Calculated properties

Calculations on the Pt-C pair (Pt(Si)–C(i)) in Si (charge -1, spin 1/2, about Cs symmetry, nucleus: Pt with 5 Si at 2.35 to 2.51 Å, part of the defect, 3.47 Å from the atom with the most spin) with r²SCAN on HSE06 geometries yield a Voronoi atomic spin population ρ of 0.003 electrons.